First-principles data

HfSn$_{3}$S$_{8}$, two-dimensional (2D) nanosheet; r²SCAN; a-axis lattice constant: 3.657 Å; lattice parameter b: 12.74 Å; average distance from each atom to its closest neighbor: 2.560 Å; out-of-plane distance between the outermost atoms: 2.947 Å; average distance from S to its 3 nearest neighbors: 2.569 Å
rhombohedral bismuth; PBE; a-axis lattice constant: 4.585 Å; unit-cell parameter c: 12.14 Å; mass density: 9.419 g/cm3; average distance from each atom to its closest neighbor: 3.108 Å; minimum nearest-neighbour distance: 3.108 Å; vs experimental value: a = 4.546 Å (rhombohedral), density 9.8 g/cm³ (native bismuth)